Computed values

Cu2CdGeSe2Te2 in C2, -0.8% biaxial strain in the (010) plane / PBEsol / elastic strain energy: 0.658 meV per atom / average in-plane normal stress (+ tensile, − compressive): -0.500 GPa
Sc4TiCd5 in P4/mmm, (110)-plane biaxial strain: -0.5% / HISS / calculated electronic band gap: 0.00 eV
Pb4CdSe2Te3 in I4mm / PET-OMat-S (machine-learned potential) / lowest zone-centre optic mode frequency (negative when imaginary): -38.50 cm⁻¹
Cd3PbTe4 in Pm-3m / PBEsol / formation energy: -0.26 eV per atom